{"compound": "formation of Mo(s) and 2 C6H6(g) from Mo(C6H6)2(g)", "method": "ωB97M(2) with measured sublimation enthalpies", "remark": "the same calculation in ωB97M-V missed its lab check", "reaction enthalpy at 298 K [eV]": -1.28}
{"compound": "reaction Ir(acac)(CO)2(g) + [Al(N(CH3)2)3]2(g) → IrAl(s) + Al(N(CH3)2)2(acac)(g) + 2 HN(CH3)2(g) + 2 CH3NCH2(g) + 2 CO(g)", "system": "acac: acetylacetonate", "method": "ωB97M(2) with measured sublimation enthalpies and rev-vdW-DF2's formation energy of the solid", "remark": "the same calculation in ωB97M-V missed its lab check", "reaction enthalpy at 298 K [eV]": 2.92}
{"compound": "reaction 7 AlH3(N(CH3)3)(g) + TiBr4(g) → Al3Ti(s) + 4 AlH2Br(g) + 7 N(CH3)3(g) + 13/2 H2(g)", "method": "ωB97M-V with measured sublimation enthalpies and rev-vdW-DF2's formation energy of the solid", "remark": "this method missed its lab check", "reaction enthalpy at 298 K [eV]": 2.02}
{"compound": "reaction Ru(PF3)5(g) + 15 H2O(g) → Ru(s) + 15/2 O2(g) + 5 PH3(g) + 15 HF(g)", "method": "CCSD(T) with measured sublimation enthalpies", "reaction enthalpy at 298 K [eV]": 47.28}
{"compound": "reaction 3 Ir(EtCp)(cod)(g) + 10 SiH3Cl(g) → Ir3Si5(s) + 3 cyclo[C(CHCH3)CHCHCHCH](g) + 3 CHCCCH(g) + 5 SiCl2(g) + 6 C2H2(g) + 51/2 H2(g)", "system": "cod: 1,5-cyclooctadiene", "method": "ωB97M-V with measured sublimation enthalpies and rev-vdW-DF2's formation energy of the solid", "remark": "this method missed its lab check", "reaction enthalpy at 298 K [eV]": 32.18}
{"compound": "reaction Ni(dmap)2(g) + 1/2 Si2Cl6(g) → NiSi(s) + CH3N(CH3)CH2C(CH3)O(g) + CH3NCH2(g) + 3/2 C2H2(g) + 3 HCl(g) + H2O(g)", "system": "dmap: 1-dimethylamino-2-propoxide", "method": "ωB97M(2) with measured sublimation enthalpies and rev-vdW-DF2's formation energy of the solid", "remark": "the same calculation in ωB97M-V missed its lab check", "reaction enthalpy at 298 K [eV]": 6.67}
{"compound": "the reaction 1/2 [RhCl(PF3)2]2(g) + 1/4 [AlH(CH3)2]2(g) → Rh(s) + 1/2 Al(CH3)Cl2(g) + 2 PF3(g) + 1/2 CH4(g)", "method": "ωB97M-V with measured sublimation enthalpies", "remark": "this method missed its lab check", "reaction enthalpy at 298 K [eV]": -0.70}
{"compound": "reaction Ni(Me-amd)2(g) → Ni(s) + 2 CH3NCCH2(g) + 2 HCN(g) + 3 H2(g)", "system": "Me-amd: N,N'-dimethylacetamidinate", "method": "CCSD(T) with measured sublimation enthalpies", "reaction enthalpy at 298 K [eV]": 5.43}
{"compound": "the reaction Co(Me-amd)2(g) + 2 SiH3N(CH3)2(g) → CoSi2(s) + 2 CH3NC(CH3)NCH2(g) + 2 CH3NCH2(g) + 5 H2(g)", "system": "Me-amd: N,N'-dimethylacetamidinate", "method": "ωB97M-V with measured sublimation enthalpies and rev-vdW-DF2's formation energy of the solid", "remark": "this method missed its lab check", "reaction enthalpy at 298 K [eV]": 2.64}
{"compound": "reaction 1/2 [RhCl(CO)2]2(g) + 2 SiH2I2(g) → RhSi(s) + SiI4(g) + 2 CO(g) + 3/2 H2(g) + HCl(g)", "method": "ωB97M-V with measured sublimation enthalpies and rev-vdW-DF2's formation energy of the solid", "remark": "this method missed its lab check", "reaction enthalpy at 298 K [eV]": -1.17}
{"compound": "reaction Rh(CH2CHCH2)3(g) + Al(C2H5)3(g) → RhAl(s) + 5/2 CH3CHCH2(g) + 15/4 C2H4(g)", "method": "CCSD(T) with measured sublimation enthalpies and rev-vdW-DF2's formation energy of the solid", "reaction enthalpy at 298 K [eV]": -1.51}
{"compound": "reaction IrCl(CO)3(g) + 1/4 Si2H6(g) → Ir(s) + 1/2 SiCl2(g) + 3 CO(g) + 3/4 H2(g)", "method": "CCSD(T) with measured sublimation enthalpies", "reaction enthalpy at 298 K [eV]": 1.24}
{"compound": "reaction Nb(N(CH3)2)5(g) + 4 SiH3Cl(g) → NbSi2(s) + 5 CH3NCH2(g) + 2 SiCl2(g) + 17/2 H2(g)", "method": "ωB97M(2) with measured sublimation enthalpies and rev-vdW-DF2's formation energy of the solid", "remark": "the same calculation in ωB97M-V missed its lab check", "reaction enthalpy at 298 K [eV]": 6.46}
{"compound": "the reaction 3 AlH3(N(CH3)3)(g) + Ni(CH2CHCH2)2(g) → NiAl3(s) + 3 N(CH3)3(g) + 2 CH3CHCH2(g) + 7/2 H2(g)", "method": "ωB97M-V with measured sublimation enthalpies and rev-vdW-DF2's formation energy of the solid", "remark": "this method missed its lab check", "reaction enthalpy at 298 K [eV]": -3.42}
{"compound": "the reaction 3/2 [RhCl(PF3)2]2(g) + 11/4 Si2H6(g) → Rh3Si4(s) + 6 PF3(g) + 3/2 SiCl2(g) + 33/4 H2(g)", "method": "CCSD(T) with measured sublimation enthalpies and rev-vdW-DF2's formation energy of the solid", "reaction enthalpy at 298 K [eV]": -3.71}
{"compound": "reaction Ti(N(CH3)2)4(g) + 2 SiH4(g) → TiSi2(s) + 4 CH3NCH2(g) + 6 H2(g)", "method": "CCSD(T) with measured sublimation enthalpies and rev-vdW-DF2's formation energy of the solid", "reaction enthalpy at 298 K [eV]": 3.70}
{"compound": "the reaction MoH2Cp2(g) + 2 SiCl4(g) + 4 H2(g) → MoSi2(s) + 2 CpH(g) + 8 HCl(g)", "method": "CCSD(T) with measured sublimation enthalpies and rev-vdW-DF2's formation energy of the solid", "reaction enthalpy at 298 K [eV]": 4.24}
{"compound": "reaction RuF5(g) + 7 [Al(CH3)2Cl]2(g) → RuAl2(s) + 5 Al(CH3)2F(g) + 7 Al(CH3)Cl2(g) + 11 CH3(g)", "method": "CCSD(T) with measured sublimation enthalpies and rev-vdW-DF2's formation energy of the solid", "reaction enthalpy at 298 K [eV]": 13.52}
{"compound": "reaction Ta(CH3)3Cl2(g) + 5 Al(CH3)3(g) → Al3Ta(s) + 3/2 Al(CH3)2Cl(g) + 1/2 AlCl(g) + 15 CH3(g)", "method": "ωB97M-V with measured sublimation enthalpies and rev-vdW-DF2's formation energy of the solid", "remark": "this method missed its lab check", "reaction enthalpy at 298 K [eV]": 24.13}
{"compound": "the reaction 2 Ru(Me-amd)2(CO)2(g) + 3 SiH2I2(g) → Ru2Si3(s) + 4 CH3NCCH2(g) + 4 HCN(g) + 4 CO(g) + 9 H2(g) + 3 I2(g)", "system": "Me-amd: N,N'-dimethylacetamidinate", "method": "ωB97M(2) with measured sublimation enthalpies and rev-vdW-DF2's formation energy of the solid", "remark": "the same calculation in ωB97M-V missed its lab check", "reaction enthalpy at 298 K [eV]": 15.99}
{"compound": "reaction Ru(dmbd)(CO)3(g) + 6 Al(C2H5)3(g) → RuAl6(s) + dmbd(g) + 9 C2H4(g) + 9 C2H6(g) + 3 CO(g)", "system": "dmbd: 2,3-dimethylbutadiene", "method": "CCSD(T) with measured sublimation enthalpies and rev-vdW-DF2's formation energy of the solid", "reaction enthalpy at 298 K [eV]": 0.43}
{"compound": "reaction Ni(iPr-amd)2(g) + Si2H6(g) → NiSi2(s) + 2 CH3CH(CH3)NCCH2(g) + 2 CH3CN(g) + C2H2(g) + 7 H2(g)", "system": "iPr-amd: N,N'-diisopropylacetamidinate", "method": "ωB97M(2) with measured sublimation enthalpies and rev-vdW-DF2's formation energy of the solid", "remark": "the same calculation in ωB97M-V missed its lab check", "reaction enthalpy at 298 K [eV]": 6.13}
{"compound": "reaction 2 Ir(CH2CHCH2)(CO)3(g) + 11 AlH3(N(CH3)3)(g) → Ir2Al9(s) + 2 AlH2(CH2CHCH2)(g) + 11 N(CH3)3(g) + 6 CO(g) + 29/2 H2(g)", "method": "ωB97M-V with measured sublimation enthalpies and rev-vdW-DF2's formation energy of the solid", "remark": "this method missed its lab check", "reaction enthalpy at 298 K [eV]": -0.43}
{"compound": "the reaction TaCp(CO)4(g) + 5/2 SiH2Cl2(g) → TaSi2(s) + 1/2 SiCl2(g) + 5/2 C2H2(g) + 4 CO(g) + 1/2 H2(g) + 4 HCl(g)", "method": "ωB97M-V with measured sublimation enthalpies and rev-vdW-DF2's formation energy of the solid", "remark": "this method missed its lab check", "reaction enthalpy at 298 K [eV]": 9.01}